Simulation summary

Task: estimate the r2SCANh result for O<sub>12</sub>Pb<sub>4</sub>TiZr<sub>3</sub> [Pm, #6].
Answer: calculated band gap 3.98 eV